Simulation summary

1. ScNbO$_{4}$ (space group I4$_{1}$/a, No. 88): DFT-PBEsol (remark: doubtful: it includes the strain energy of another functional's geometry) ΔH$_{f}$ -3.2 eV/atom
2. LiSr3SbO6 (space group R-3c): PBEsol+D3 (remark: doubtful: it includes the strain energy of another functional's geometry) ΔH$_{f}$ -2.6 eV/atom